Sc2IrO6 (space group P42/mnm) was studied in r2SCAN meta-GGA, where its lattice constant a equals 4.719 Å and its lattice constant c equals 9.423 Å.
Within HSE06 hybrid DFT, As-site P (PAs) in K₂NaInAs₂ (space group C2/c, #15) (on 1 of 8 sublattice sites) is found to have a lattice constant a of 9.587 Å, a lattice constant b of 15.29 Å, a lattice constant c of 6.781 Å, a mean distance from the doped site to its 4 nearest neighbours of 2.792 Å and a change in volume per atom of -0.863 %.
O-site Se (SeO) (next to 6 Ba) in Ba₃NiO₄ (space group R3̄c, #167) (on 1 of 16 sublattice sites) was studied in r2SCAN meta-GGA, where its lattice constant a equals 8.030 Å, its lattice constant c equals 16.73 Å, its mean distance from the doped site to its 6 nearest neighbours equals 3.034 Å and its change in volume per atom equals 5.600 %.
In-site Si (SiIn) (site 3 of 3) in In₃Se₂S (space group C2/m, #12) (on 1 of 18 sublattice sites) was studied in r²SCAN+D3(BJ), where its lattice constant a equals 11.85 Å, its lattice constant b equals 4.046 Å, its lattice constant c equals 13.25 Å, its mean distance from the doped site to its 4 nearest neighbours equals 2.474 Å and its change in volume per atom equals -4.465 %.
N-site C (CN) (next to 3 Al and 1 Ga) in In₂Ga₃Al₂N₇ (space group Cm, #8) (on 1 of 21 sublattice sites) was studied in r2SCAN meta-GGA, where its lattice constant a equals 10.88 Å, its lattice constant b equals 3.264 Å, its lattice constant c equals 9.714 Å, its mean distance from the doped site to its 4 nearest neighbours equals 2.015 Å and its change in volume per atom equals 0.789 %.
Al-site Ga (GaAl) in SrInAlGe₂ (space group P3m1, #156) (on 1 of 9 sublattice sites) was studied in r2SCAN meta-GGA, where its lattice constant a equals 4.372 Å, its lattice constant c equals 7.558 Å, its mean distance from the doped site to its 4 nearest neighbours equals 2.712 Å and its change in volume per atom equals -0.008 %.
Within r2SCAN meta-GGA, Nb-site Mo (MoNb) in NbCo₅ (space group F4̄3m, #216) (on 1 of 4 sublattice sites) (remark: doubtful) is found to have a lattice constant a of 6.584 Å, a mean distance from the doped site to its 16 nearest neighbours of 2.742 Å and a change in volume per atom of -0.735 %.
Within r2SCAN meta-GGA, In-site Li (LiIn) in corundum-type indium oxide (space group R3̄c, #167) (x_Li = 3.57%) is found to have a lattice constant a of 5.505 Å, a lattice constant c of 14.54 Å, a mean distance from the doped site to its 6 nearest neighbours of 2.266 Å and a change in volume per atom of -0.279 %.